First-principles data

Sb_Si substitutional impurity at the NiSi(100)∥Si(111) interface (1.3 x 10^14 cm^-2) was studied in HSE06 (remark: an idealized interface; the same calculation in r2SCAN failed its lab check), where its change in electron barrier height upon doping equals -0.02 eV.
Within r2SCAN, a crystalline Pt3Hf gate on amorphous hafnium silicate, interfacial oxygen 7 nm⁻² (remark: a learned potential made the glass; this method failed its lab check) is found to have a gate electrode EWF of 5.793 eV.
Within r2SCAN+rVV10, Pm-3m Ti3InN(100) on P-4m2 HgCdTe2(001) [zincblende (100)] (remark: this method failed a lab check: work of separation) is found to have a work per unit area to separate the interface into two free surfaces of 1.87 J/m^2.
an I41/a CaZnF4 (001)/Fm-3m xenon (111) stack was studied in r2SCAN+rVV10, where its work per unit area to separate the interface into two free surfaces equals 0.16 J/m^2, its shortest interatomic distance across the interface equals 3.48 angstrom and its interface dipole (ID) equals 0.12 eV.
a R-3m Sb2Te2Se (0001)/C2/c strontium metasilicate (10-1) stack was studied in r2SCAN+rVV10, where its work per unit area to separate the interface into two free surfaces equals 0.31 J/m^2, its shortest interatomic distance across the interface equals 3.03 angstrom and its interface dipole (ID) equals 0.06 eV.
Within r2SCAN with HSE06 band edges, a Pt3In/SiGe (001) Schottky junction (remark: this method failed its lab check) is found to have a Schottky barrier to the conduction band of 0.87 eV and a Schottky barrier to the valence band of 0.16 eV.
an In3Ti gate on amorphous alumina was studied in r2SCAN (remark: a learned potential made the glass), where its vacuum WF of the gate electrode with the dielectric removed equals 4.062 eV and its work of adhesion Wad for rigid separation equals 0.603 J/m^2.
a Cm ScAl3N4 (010)/P4/mmm titanium aluminide (101) stack was studied in r2SCAN+rVV10 (remark: this method missed its lab check), where its film's static dielectric constant along the surface normal equals 9.18.
a P213 rhodium silicide (100)/Fd-3m magnesium indium sulfide (100) stack was studied in r2SCAN+rVV10 (remark: this method failed a lab check: work of separation), where its work per unit area to separate the interface into two free surfaces equals 1.04 J/m^2.
a P4/mmm MnIr (110)/F-43m beryllium telluride (110) stack was studied in r2SCAN+rVV10, where its shortest interatomic distance across the interface equals 2.23 angstrom and its interface dipole (ID) equals 0.39 eV.
Within r2SCAN+rVV10 with HSE06 band edges, F-43m gallium phosphide (100) on a F-43m aluminum phosphide (100) substrate, fit 2 is found to have a valence band offset Ev(GaP) − Ev(AlP) of 0.67 eV. Experiment gives the interface of AlP with GaP (zincblende) a valence band offset of 0.55 eV (GaP's edge is the higher).
In0.8125Al0.1875P/gallium arsenide, strained to GaAs (001) was studied in HSE06 + spin-orbit coupling, where its conduction band offset Ec(GaAs) − Ec(In0.8125Al0.1875P) equals -0.103 eV, its valence band offset Ev(In0.8125Al0.1875P) − Ev(GaAs) equals -0.467 eV, its calculated Eg(In0.8125Al0.1875P) equals 1.874 eV and its calculated Eg(GaAs) equals 1.304 eV.